Q: What does ωB97M-V//r2SCAN+rVV10 give for the reaction O-AlMe(OiPr)* → O-AlMe(OH)* + MeCH=CH2 (alkene elimination; following O-H* + AlMe2(OiPr) → O-AlMe(OiPr)* + CH4; the grafted Al is bonded to one O and one OH of the surface) on hydroxyl-terminated α-Al2O3(0001), 15.3 bridging OH per nm² (1.37 nm² cell) (remark: not checked against measurements)?
A: The activation energy is 2.20 eV and the reverse activation barrier measured from the adsorbed final state is 1.82 eV.

Q: What does rev-vdW-DF2//r2SCAN+rVV10 give for the ligand transfer F* + Ga(CH3)3 → CH3* + GaF(CH3)2, which hands CH3 to a top Hf atom (originally bonded to 5 F and 3 O) on fluorinated monoclinic HfO2(-111), with 18.3 F per nm² (1.31 nm² cell) (remark: r2SCAN+rVV10 missed its lab check on barriers; a lower path may exist; the starting site has a lower form; the surface is metastable, as it has a lower form)?
A: The reaction barrier with respect to the adsorbed reactant is 0.65 eV, the energy of the TS referenced to the separated reactants is 0.23 eV, the reverse reaction barrier with the products still adsorbed is 0.08 eV and the max_(i<j) (Ej − Ei) along the reaction path, including desorption is 1.38 eV.

Q: What does HSE06-D3(BJ)//r2SCAN+rVV10 give for the reaction O-SiMe2(NMe2)* + NH2 → O-SiMe(NMe2)(CH2)* + NH3 (hydrogen abstraction by a radical; following O-H* + SiMe2(NMe2)2 → O-SiMe2(NMe2)* + HNMe2; the grafted Si is bonded to one O of the surface) on SiO2(101) surface (α-cristobalite) bearing 4.9 OH/nm² as single silanols (1.63 nm² cell) (remark: not checked against measurements; depends on whether the radical takes a hydrogen bond)?
A: The activation energy with respect to the adsorbed reactant is 0.44 eV, the apparent barrier referenced to separated reactants is 0.22 eV and the reverse activation barrier measured from the adsorbed final state is 0.64 eV.

Task: estimate the HSE06-D3(BJ)//r2SCAN+rVV10 result for the reaction NH2* + aniline → NHPh* + NH3 on amorphous Si3N4 film surface with NH2 and NH site densities of 4.3 and 4.3 nm⁻², respectively (1.16 nm² cell) (remark: r2SCAN+rVV10 missed its lab check on barriers; its edge-sharing tetrahedra may be unusually reactive; one patch of a glass that a learned potential made; the adsorbed and transition states count from slightly different forms of the surface; the slab has a lower form).
Answer: energy barrier with respect to the adsorbed state 1.83 eV

Q: What does HSE06-D3(BJ)//r2SCAN+rVV10 give for the reaction CH3* + H* → CH4(g) (recombinative desorption) at two bonded surface atoms (Ge-CH3 and Ge-H) on H-covered Si(110) surface, apart from the reacting sites (1.25 nm² cell) (remark: r2SCAN+rVV10 missed its lab check on barriers)?
A: The ΔE‡ (from the start of the path) is 2.67 eV and the reverse activation barrier measured from the adsorbed final state is 1.74 eV.

Q: What does ωB97M-V//r2SCAN+rVV10 with a CCSD(T) cluster correction give for the etch step (*Si)3SiF + H2O(g) → (*Si)2SiF(OH) + *SiH (H2O breaking the Si-Si back bond) on Si(111), with one H on each top Si atom (1.15 nm² cell) (remark: r2SCAN+rVV10 missed its lab check on barriers)?
A: The reaction barrier with respect to the adsorbed reactant is 1.93 eV, the energy of the TS referenced to the separated reactants is 1.73 eV and the Ea,rev is 1.92 eV.

Q: What does optB88-vdW//r2SCAN+rVV10 give for the reaction Ru(EtCp)(NC4H4) → C11H12NRu* + H* (by C-H scission; Ru(EtCp)(NC4H4) = (ethylcyclopentadienyl)(pyrrolyl)ruthenium) on bare (110) face of tungsten (1.13 nm² cell) (remark: r2SCAN+rVV10 missed its lab check on barriers; crowded by its periodic images; the adsorbed molecule has a nearly broken bond)?
A: The energy barrier with respect to the adsorbed state is 1.30 eV.

Q: What does HSE06-D3(BJ)//r2SCAN+rVV10 with a ωB97M-V cluster correction give for the etch step (*Ge)GeCl3 + H(g) → *Ge• + GeHCl3(g) (H• breaking the last Ge-Ge back bond; once the site has reacted with 2 Cl2) on Ge(100)-(2×1) slab fully Cl-capped at the dimers, one Cl per dimer atom (1.28 nm² cell) (remark: r2SCAN+rVV10 missed its lab check on barriers; includes the strain of a crowded layer; semilocal DFT tends to lower or remove radicals' barriers)?
A: The reaction barrier with respect to the adsorbed reactant is 0.42 eV and the energy of the TS referenced to the separated reactants is 0.45 eV.

Task: estimate the RPBE//r2SCAN+rVV10 result for the etch step CF4(g) → CF3 (on 1 Ni) + F (on 1 Si) (CF4 breaking its C-F bond) on clean (010) surface of orthorhombic NiSi (Pnma setting with b < a and b < c) (1.13 nm² cell) (remark: not checked against measurements; the surface is metastable, as it has a lower form).
Answer: reaction barrier with respect to the adsorbed reactant 1.31 eV, energy of the TS referenced to the separated reactants 1.42 eV, Ea,rev 2.30 eV and effective activation energy Ea,eff (largest uphill climb from any state to a later one) 1.42 eV

Q: What does r2SCAN+rVV10 give for the reaction Mo(cht)(CO)3 → Mo(cht)(CO)2* + CO* (Mo(cht)(CO)3 = tricarbonyl(cycloheptatriene)molybdenum) on bare (0001) face of ruthenium (1.01 nm² cell) (remark: this method missed its lab check on barriers; a higher saddle may lie on the way; a lower path may exist; the adsorbed molecule has a nearly broken bond)?
A: The energy barrier with respect to the adsorbed state is 0.63 eV.

Q: What does rev-vdW-DF2//r2SCAN+rVV10 give for the reaction [C6H17N2Si]* + Mo(NMe2)4 → NMe2* + [C6H17N2Si]Mo(NMe2)3* (Mo(NMe2)4 = tetrakis(dimethylamido)molybdenum) at a full inhibitor layer of bis(dimethylamino)dimethylsilane (bound by SiMe2(NMe2)2 → SiC6H17N2* + ½ H2; 2.0 per nm²) on bare (110) face of molybdenum (1.54 nm² cell) (remark: not checked against measurements; a structure isn't fully relaxed; from a constrained structure, not a true saddle; its electronic state is in doubt)?
A: The energy barrier with respect to the adsorbed state is 3.80 eV.

Q: What does ωB97M-V//r2SCAN+rVV10 give for the ligand transfer F* + Al(CH3)3 → CH3* + AlF(CH3)2, which hands CH3 to the added Hf atom (originally bonded to 6 F) on HfF4(100) carrying one additional HfF4 formula unit (1.52 nm² cell) (remark: r2SCAN+rVV10 missed its lab check on barriers; a lower path may exist)?
A: The reaction barrier with respect to the adsorbed reactant is 0.53 eV, the energy of the TS referenced to the separated reactants is -0.87 eV, the reverse reaction barrier with the products still adsorbed is 0.87 eV and the max_(i<j) (Ej − Ei) along the reaction path, including desorption is 1.92 eV.

Q: What does rev-vdW-DF2//r2SCAN+rVV10 give for the reaction C (adatom) + Si (top layer) → C (top layer) + Si (adatom) (an adatom's exchange into the top layer) on biaxially strained (−3.0%) clean Si(001)-(2×1) (2.22 nm² cell) (remark: not checked against measurements)?
A: The activation energy is 0.99 eV and the reverse reaction barrier is 1.55 eV.

Task: estimate the r2SCAN+rVV10 result for the reaction [C5H7O2]* + Hf(NMe2)4 → NMe2* + [C5H7O2]Hf(NMe2)3* (Hf(NMe2)4 = tetrakis(dimethylamido)hafnium) at a full inhibitor layer of acetylacetone (enol) (bound by Hacac → C5H7O2* + ½ H2; 3.4 per nm²) on bare TiN(100) (1.78 nm² cell) (remark: not checked against measurements; from a constrained structure, not a true saddle; its electronic state is in doubt).
Answer: energy barrier with respect to the adsorbed state 3.62 eV

Q: What does rev-vdW-DF2//r2SCAN+rVV10 give for the reaction O-H* + O-Sn(NMe2)3* → (O)2Sn(NMe2)2* + HNMe2 (later ligand exchange; following O-H* + Sn(NMe2)4 → O-Sn(NMe2)3* + HNMe2; the grafted Sn is bonded to two O of the surface) on a-InGaZnO4 with 6.9 OH/nm² (1.16 nm² cell) (remark: r2SCAN+rVV10 missed its lab check on barriers; one patch of a glass that a learned potential made)?
A: The activation energy is 0.59 eV.

Task: estimate the HSE06-D3(BJ)//r2SCAN+rVV10 result for the ligand transfer Cl* + Al(CH3)3 → CH3* + AlCl(CH3)2, which hands CH3 to a top Ni atom (originally bonded to 5 Cl) on NiCl2 (10-14) surface (1.44 nm² cell) (remark: r2SCAN+rVV10 missed its lab check on barriers; a lower path may exist; its electronic state is in doubt; no saddle was found; the product has a lower form).
Answer: reaction barrier with respect to the adsorbed reactant 2.41 eV and max_(i<j) (Ej − Ei) along the reaction path, including desorption 2.41 eV